r²SCAN predicts that WCrSrBaO6 in F-43m has a magnetic moment of 0.20 μB/atom.

HSE06+D3 gives SF7B in Cmc21 a calculated least direct gap of 7.83 eV, a density of 2.05 g/cm³ and an energy above competing phases of 8 meV/atom.

r²SCAN predicts that NbZrSc2N4 in P4/mmm has a density of 6.07 g/cm³, a cohesive energy of 6.81 eV/atom and a states at Fermi level of 0.296 per eV per atom.

r²SCAN predicts that Na2Cd3Si3O10 in C2/c has a bulk modulus of 84 GPa.

r²SCAN predicts that La8LuAgSi6O26 in P3 has a density of 5.68 g/cm³, an energy above competing phases of 0 meV/atom and a cohesive energy of 6.78 eV/atom.

r²SCAN predicts that the (0 2 1) face of TiCuTlS3 in Cmcm has a surface energy of 0.33 J/m2.

r2SCAN+U+rVV10 predicts that the (0 1 0) face of ZrMnRbF7 in Cmcm (different surface termination) has a surface energy of 0.58 J/m2.

r²SCAN predicts that NbTiO3N in P21 has a density of 5.47 g/cm³, an energy above competing phases of 54 meV/atom and a cohesive energy of 6.67 eV/atom.